Calculated properties

* Ta3MnRh4 (I4/mmm): PET-OMat-S (machine-learned potential) lowest optical phonon frequency at Γ (imaginary shown as negative) 55.91 1/cm
* VRh3 (Pm-3m, cubic), +0.75% axial strain in the [111] direction: DFT-HSE06 lowest optical phonon frequency at Γ (imaginary shown as negative) 107.0 1/cm
* SnPb3CGe3 (P3m1): PET-OMAD-S (machine-learned potential) lowest optical phonon frequency at Γ (imaginary shown as negative) 18.13 1/cm
* SrNi2Sb2 (P-3m1): DFT-PBEsol lowest optical phonon frequency at Γ (imaginary shown as negative) 45.35 1/cm